Calculations on W substituting for Ti (site 2 of 2) in Ti2AgAl5 (P2) (12.5% W) with DFT (PBEsol) yield a unit cell dimension a of 4.880 Å, a cell parameter along the b axis of 5.578 Å, a cell length c of 4.960 Å, an average of the 12 shortest interatomic distances from the doping site of 2.798 Å and a change in cell volume per atom of -0.548 %.
Calculations on C substituting for N (site 2 of 8) in TiGe3Si2N8 (Pm) (1 in 24) with DFT (PBEsol) yield a unit cell dimension a of 7.950 Å, a cell parameter along the b axis of 3.031 Å, a cell length c of 7.989 Å, an average of the 3 shortest interatomic distances from the doping site of 1.902 Å and a change in cell volume per atom of 0.862 %.
Calculations on Mg₂ZnSi₂ (#13) with DFT (PBEsol) yield a unit cell dimension a of 5.537 Å, a cell parameter along the b axis of 4.969 Å, a cell length c of 7.246 Å, a crystal density of 3.040 g/cm^3, an average nearest-neighbor distance of 2.549 Å and a conventional unit cell angle β of 111.2 degrees.
Calculations on P2-type NaCoO₂ with DFT (PBEsol) yield a unit cell dimension a of 2.894 Å and a cell length c of 10.35 Å.
Calculations on CdHgZnS₃ (#156) with DFT (PBEsol) yield a unit cell dimension a of 4.009 Å, a cell length c of 9.950 Å, a crystal density of 5.689 g/cm^3, an average nearest-neighbor distance of 2.426 Å and a separation of the closest pair of atoms of 2.313 Å.
Calculations on carbon on the nitrogen site (C_N) in Hf₂N₂S (#164) (25% C) with DFT (PBE) yield a unit cell dimension a of 3.616 Å, a cell length c of 6.432 Å, an average of the 4 shortest interatomic distances from the doping site of 2.149 Å and a change in cell volume per atom of 1.701 %.
With PBE+D3(BJ), we obtain for chlorine on the selenium site (Cl_Se) (site 1 of 3) in Hf₂TiS₃Se₃ (#156) (1 in 12) a unit cell dimension a of 3.598 Å, a cell length c of 17.51 Å, an average of the 3 shortest interatomic distances from the doping site of 2.587 Å and a change in cell volume per atom of 0.065 %.
With DFT (PBE), we obtain for silicon on the aluminum site (Si_Al) in B1 AlN (1 in 16) a unit cell dimension a of 4.082 Å, an average of the 6 shortest interatomic distances from the doping site of 2.043 Å and a change in cell volume per atom of 1.140 %.